[r²SCAN] Ba2Zn3In5 (Ibam): mean net atomic charge of Ba from Bader analysis = 1.23 e, mean net atomic charge of Zn from Bader analysis = -0.31 e, mean net atomic charge of In from Bader analysis = -0.30 e
[r²SCAN] Ni5GaAs2 (Immm): mean net atomic charge of Ni from Bader analysis = -0.02 e, mean net atomic charge of Ga from Bader analysis = 0.38 e, mean net atomic charge of As from Bader analysis = -0.14 e
[r²SCAN] LiLuPtPb (F-43m): mean net atomic charge of Li from Bader analysis = 0.85 e, mean net atomic charge of Lu from Bader analysis = 1.55 e, mean net atomic charge of Pt from Bader analysis = -1.87 e, mean net atomic charge of Pb from Bader analysis = -0.53 e
[r²SCAN] Ba2Au3GaSn4 (P-4m2): mean net atomic charge of Ba from Bader analysis = 1.31 e, mean net atomic charge of Au from Bader analysis = -1.04 e, mean net atomic charge of Ga from Bader analysis = -0.13 e, mean net atomic charge of Sn from Bader analysis = 0.16 e